Rb2S5 (P212121); r2SCAN and r2SCAN+rVV10; refractive indices for light polarised (along a): 2.067; refractive indices for light polarised (along b): 1.928; refractive indices for light polarised (along c): 1.954
tetragonal ordered Mg0.5Zn0.5Te (P-4m2, no. 115); r²SCAN; refractive indices for light polarised (across c): 2.512; refractive indices for light polarised (along c): 2.480
Tl3VO4 (Imm2); r²SCAN; refractive indices for light polarised (along a): 2.317; refractive indices for light polarised (along b): 2.305; refractive indices for light polarised (along c): 2.216
tetragonal AlCuGeSe4 (I-4, no. 82); r²SCAN; refractive indices for light polarised (across c): 2.902; refractive indices for light polarised (along c): 2.822
orthorhombic AlScTe3 (Ama2, no. 40); r²SCAN; refractive indices for light polarised (along a): 2.963; refractive indices for light polarised (along b): 2.380; refractive indices for light polarised (along c): 2.959
Sb4Se3S3 (Pmc21); r²SCAN; refractive indices for light polarised (along a): 4.070; refractive indices for light polarised (along b): 3.865; refractive indices for light polarised (along c): 3.007
La2WO6 (Pmn21); r²SCAN; refractive indices for light polarised (along a): 2.081; refractive indices for light polarised (along b): 2.064; refractive indices for light polarised (along c): 2.084
monoclinic TeSe4 (Cc, no. 9); r²SCAN; refractive indices for light polarised (at θ = 62° from z and φ = 0° from x): 2.754; refractive indices for light polarised (along b): 3.199; refractive indices for light polarised (along c): 3.841
monoclinic ordered Mg0.25Zn0.75S (Pm, no. 6); r²SCAN; refractive indices for light polarised (at θ = 3° from z and φ = 0° from x): 2.213; refractive indices for light polarised (along b): 2.225; refractive indices for light polarised (at θ = 87° from z and φ = 180° from x): 2.231
tetragonal MgSrSi2P4 (I-4, no. 82); r²SCAN; refractive indices for light polarised (across c): 3.049; refractive indices for light polarised (along c): 2.873
CaMg2WO6 (R3); r²SCAN; refractive indices for light polarised (across c): 1.968; refractive indices for light polarised (along c): 1.932
orthorhombic Ti2Ca3O7 (Imm2, no. 44); r²SCAN; refractive indices for light polarised (along a): 2.212; refractive indices for light polarised (along b): 2.192; refractive indices for light polarised (along c): 2.175; vs experimental value: Ti2Ca3O7 (Cmc21): refractive index = 2.22 (at 589 nm, in the basal plane), refractive index = 2.16 (at 589 nm, along c)
orthorhombic PbSrGeO4 (P2_12_12_1, no. 19); r²SCAN; refractive indices for light polarised (along a): 1.971; refractive indices for light polarised (along b): 2.001; refractive indices for light polarised (along c): 2.008
tetragonal AlInZnSe4 (I-4, no. 82); r²SCAN; refractive indices for light polarised (across c): 2.523; refractive indices for light polarised (along c): 2.510
trigonal Sr10O25P6 (P3, no. 143); r²SCAN; refractive indices for light polarised (across c): 1.666; refractive indices for light polarised (along c): 1.667
tetragonal CdBeSi2As4 (I-4, no. 82); r²SCAN; refractive indices for light polarised (across c): 3.254; refractive indices for light polarised (along c): 3.307
monoclinic Al2Ag2Te3Se (C2, no. 5); r²SCAN; refractive indices for light polarised (at θ = 78° from z and φ = 0° from x): 2.668; refractive indices for light polarised (at θ = 12° from z and φ = 180° from x): 2.710; refractive indices for light polarised (along b): 2.710
tetragonal Ca4Sb2S (I-42d, no. 122); r²SCAN; refractive indices for light polarised (across c): 2.821; refractive indices for light polarised (along c): 2.886
monoclinic SrTeSe2 (Pm, no. 6); r²SCAN; refractive indices for light polarised (at θ = 83° from z and φ = 180° from x): 2.495; refractive indices for light polarised (at θ = 7° from z and φ = 0° from x): 3.534; refractive indices for light polarised (along b): 3.899
tetragonal Cd4TeSeS2 (I-42m, no. 121); r2SCAN and r2SCAN+rVV10; refractive indices for light polarised (across c): 2.521; refractive indices for light polarised (along c): 2.515
monoclinic B2S2O9 (C2, no. 5); r2SCAN and r2SCAN+rVV10; refractive indices for light polarised (at θ = 9° from z and φ = 0° from x): 1.587; refractive indices for light polarised (along b): 1.617; refractive indices for light polarised (at θ = 81° from z and φ = 180° from x): 1.624
orthorhombic RbBe2B3O7 (Pmn2_1, no. 31); r²SCAN; refractive indices for light polarised (along a): 1.583; refractive indices for light polarised (along b): 1.565; refractive indices for light polarised (along c): 1.518
orthorhombic calcium dioxide (Pna2_1, no. 33); r²SCAN; refractive indices for light polarised (along a): 1.775; refractive indices for light polarised (along b): 1.762; refractive indices for light polarised (along c): 1.836; vs experimental value: CaO2 (tetragonal, I4/mmm): refractive index = 1.895 (at 589 nm)
monoclinic digallium pentatelluride (Cc, no. 9); r2SCAN and r2SCAN+rVV10; refractive indices for light polarised (along b): 3.160; refractive indices for light polarised (along c): 3.374; refractive indices for light polarised (along a): 4.210